DFT results

CuAu-ordered GaSb₀.₅As₀.₅ by LDA → cell volume per atom 25.3 Å³/atom
AlB₅N₃P₃ [Amm2, No. 38] by PET-OMat-S+D3(BJ) (machine-learned potential) → cell volume per atom 12.5 Å³/atom